DFT results

Task: estimate the r2SCAN+rVV10 result for C26H26Cl4P2W (No. 2).
Answer: formation energy relative to the convex hull 128 meV per atom, atomization energy per atom 4.91 eV atom⁻¹, density 1.89 g/cm^3 and SOC-corrected formation energy -0.128 eV atom⁻¹